First-principles data

At the r²SCAN+D3(BJ)-ATM level, Sr<sub>2</sub>YSbO<sub>6</sub>(11-20) surface (R-3) (8.8 Å slab) shows a conduction band minimum below the vacuum level of 3.03 eV.

At the HSE level, a slab cut parallel to the (10-10) plane of Ba<sub>2</sub>TiMnSe<sub>6</sub> (~12 Å thick, outermost Se replaced by S) (remark: doubtful) shows a conduction band minimum below the vacuum level of 4.03 eV.

At the r²SCAN level, RbLaSe<sub>2</sub>(11-20) surface (R-3m) (13.2 Å slab) shows a conduction band minimum below the vacuum level of 2.04 eV.

At the r²SCAN+D4 level, ordered In<sub>0.8</sub>Al<sub>0.2</sub>As<sub>0.6</sub>Sb<sub>0.4</sub>(010) surface (Cm) (4.4 Å slab) shows a conduction band minimum below the vacuum level of 3.61 eV.

At the r²SCAN level, LuSF(11-20) surface (R-3m) (5.8 Å slab) shows a conduction band minimum below the vacuum level of 2.63 eV.

At the HSE12s level, the (100) surface of MgSnFeF6 (C2) (7.9 Å film) shows a conduction band minimum below the vacuum level of 2.05 eV.

At the DFT-LDA level, Sr<sub>2</sub>ZnO<sub>3</sub>(001) surface (C2/c) (5.9 Å slab) shows a conduction band minimum below the vacuum level of 2.86 eV.

At the EV93 level, GaNbO<sub>4</sub>(010) surface (P2/c) (16.7 Å slab) shows a conduction band minimum below the vacuum level of 3.62 eV.

According to HISS, Fr<sub>4</sub>OCl<sub>2</sub>(100) surface (I4/mmm) (14.5 Å slab) has a conduction band minimum below the vacuum level of 1.32 eV.

At the HSE06+D3 level, an atomically thin sheet of ScSbSeTe<sub>2</sub> (C2/m) (2 layers thick) shows a conduction band minimum below the vacuum level of 4.03 eV.

According to optPBE-vdW, Rb<sub>2</sub>KOCl(110) surface (Cmcm) (7.9 Å slab) has a conduction band minimum below the vacuum level of 1.74 eV.

According to r²SCAN+D3(BJ), a 2D form of I6 Na2 U1 (R-3, No. 148) (2-layer slab) has a conduction band minimum below the vacuum level of 5.22 eV.